r2SCAN meta-GGA gives La3Ni2Sn2 in Immm, No. 71 a closest Ni–Ni contact distance of 2.35 Å, a minimum nickel–tin bond distance d_min of 2.65 Å, a minimum lanthanum–nickel bond distance d_min of 2.98 Å and a minimum lanthanum–tin bond distance d_min of 3.27 Å.
r2SCAN meta-GGA gives Ca6Au2Sn7 in C2/m a minimum gold–tin bond distance d_min of 2.73 Å, a closest Sn–Sn contact distance of 2.90 Å, a minimum calcium–gold bond distance d_min of 3.11 Å and a minimum calcium–tin bond distance d_min of 3.22 Å.
r²SCAN+rVV10 predicts that C8H12Cl6CuN4S2 in P-1, No. 2 has a minimum nitrogen–hydrogen bond distance d_min of 1.01 Å, a minimum carbon–hydrogen bond distance d_min of 1.08 Å, a minimum carbon–nitrogen bond distance d_min of 1.31 Å, a closest C–C contact distance of 1.35 Å, a minimum carbon–sulfur bond distance d_min of 1.73 Å and a minimum carbon–chlorine bond distance d_min of 1.82 Å.
r2SCAN meta-GGA gives Li2Ag2ZnF6 in C2/m, No. 12 a minimum lithium–fluorine bond distance d_min of 2.00 Å, a minimum zinc–fluorine bond distance d_min of 2.01 Å and a minimum silver–fluorine bond distance d_min of 2.43 Å.
r2SCAN meta-GGA gives Fe5Al3B2 in P4/mbm, No. 127 a minimum iron–boron bond distance d_min of 2.04 Å, a minimum aluminum–boron bond distance d_min of 2.43 Å and a minimum iron–aluminum bond distance d_min of 2.44 Å.
r2SCAN meta-GGA predicts that CoIr in P2/m has a closest Co–Co contact distance of 2.52 Å and a minimum cobalt–iridium bond distance d_min of 2.54 Å.
r2SCAN meta-GGA gives Ni4Zn3Ga2 in C2/m a closest Zn–Zn contact distance of 2.43 Å, a minimum nickel–gallium bond distance d_min of 2.44 Å and a minimum nickel–zinc bond distance d_min of 2.49 Å.
r2SCAN meta-GGA predicts that Ag5Zn6 in Immm, No. 71 has a minimum silver–zinc bond distance d_min of 2.60 Å.
r2SCAN meta-GGA predicts that SrMgNiGe2 in I-4m2, No. 119 has a minimum magnesium–germanium bond distance d_min of 2.57 Å, a minimum nickel–germanium bond distance d_min of 2.57 Å and a minimum strontium–germanium bond distance d_min of 3.28 Å.
r2SCAN meta-GGA gives Yb3ScO6 in R-3 a minimum scandium–oxygen bond distance d_min of 2.09 Å and a minimum ytterbium–oxygen bond distance d_min of 2.18 Å.
r2SCAN meta-GGA gives Pu2RuPt3Si4 in P-4m2, No. 115 a minimum platinum–silicon bond distance d_min of 2.42 Å, a minimum ruthenium–silicon bond distance d_min of 2.45 Å and a minimum plutonium–platinum bond distance d_min of 3.18 Å.
r2SCAN meta-GGA gives YPd2Au5 in Pbam a minimum palladium–gold bond distance d_min of 2.87 Å, a closest Au–Au contact distance of 2.89 Å and a minimum yttrium–gold bond distance d_min of 2.92 Å.
r2SCAN meta-GGA gives pseudo-hollandite TlCr5Se8 a minimum chromium–selenium bond distance d_min of 2.49 Å and a minimum thallium–selenium bond distance d_min of 3.47 Å.
r2SCAN meta-GGA gives TlAg2SrF8 in P2/m, No. 10 a minimum silver–fluorine bond distance d_min of 2.19 Å, a minimum thallium–fluorine bond distance d_min of 2.19 Å and a minimum strontium–fluorine bond distance d_min of 2.47 Å.
r2SCAN meta-GGA gives AcGa in Cmcm, No. 63 a closest Ga–Ga contact distance of 2.67 Å and a minimum actinium–gallium bond distance d_min of 3.35 Å.
r²SCAN+rVV10 gives La3RhTe2 in I4/mmm a minimum lanthanum–rhodium bond distance d_min of 2.65 Å and a minimum lanthanum–tellurium bond distance d_min of 3.26 Å.
r²SCAN+rVV10 predicts that Zr4PTe4 in C2/m, No. 12 has a minimum zirconium–phosphorus bond distance d_min of 2.48 Å and a minimum zirconium–tellurium bond distance d_min of 2.90 Å.
r²SCAN+rVV10 gives Na2SrHgBr6 in R3 a minimum mercury–bromine bond distance d_min of 2.78 Å, a minimum sodium–bromine bond distance d_min of 2.85 Å and a minimum strontium–bromine bond distance d_min of 2.99 Å.
r2SCAN meta-GGA predicts that Pd6AuSb in P4/mmm, No. 123 has a closest Pd–Pd contact distance of 2.79 Å, a minimum palladium–gold bond distance d_min of 2.81 Å and a minimum palladium–antimony bond distance d_min of 2.81 Å.
r2SCAN meta-GGA gives AcPtP in P63/mmc, No. 194 a minimum platinum–phosphorus bond distance d_min of 2.48 Å and a minimum actinium–platinum bond distance d_min of 3.28 Å.
r²SCAN+rVV10 gives K3Ca2PaS6 in C2/m, No. 12 a minimum protactinium–sulfur bond distance d_min of 2.67 Å, a minimum calcium–sulfur bond distance d_min of 2.84 Å and a minimum potassium–sulfur bond distance d_min of 3.13 Å.
r2SCAN meta-GGA predicts that WFePd14 in P4/mmm, No. 123 has a minimum tungsten–palladium bond distance d_min of 2.69 Å, a minimum iron–palladium bond distance d_min of 2.70 Å and a closest Pd–Pd contact distance of 2.70 Å.
r2SCAN meta-GGA predicts that Sc7SiS5 in Cmcm, No. 63 has a minimum scandium–sulfur bond distance d_min of 2.50 Å and a minimum scandium–silicon bond distance d_min of 2.68 Å.
r²SCAN+rVV10 predicts that La5CSe4 in I4, No. 79 has a minimum lanthanum–carbon bond distance d_min of 2.69 Å and a minimum lanthanum–selenium bond distance d_min of 3.00 Å.